Computed values

LDA run on wurtzite AlN, (0001) film at +2% biaxial strain, uniform polarization reversal through the layered hexagonal structure finished: P_s = ΔP/2 along the c axis = 126.0 μC cm⁻²